Calculated properties

DFT-HSE06 run on CsI2Br (Pnma), (001) surface, 9.7 Å film finished: E_vac − E_VBM = 6.68 eV
rev-vdW-DF2 run on monoclinic HfH₂S₂ (C2/m, no. 12) finished: mean atomic volume = 19.7 Å³ per atom
HSE12 run on MnSn2O2Cl2, sheet finished: calculated maximum gap around the Fermi energy = 3.663 eV, calculated E_gap (HOMO-LUMO) = 3.663 eV, largest on-site spin moment = 4.579 Bohr magnetons
DFT-HSE06 run on Rh4Zn3Sb (I4/mmm), (100) surface, 10.8 Å film (remark: doubtful: it includes the strain energy of another functional's geometry) finished: surface energy = 1.60 J/m^2